formula, space group, theory, quadrupole coupling size (Mg) [MHz], highest NQR line (Mg) [MHz], field gradient Vzz (In) [×10²¹ V/m²], field gradient's asymmetry (In), quadrupole coupling size (In) [MHz], highest NQR line (In) [MHz]
Ba2MgIn, Cmcm, r2SCAN meta-GGA, 8.19, 2.31, 3.69, 0.57, 68.8, 11.2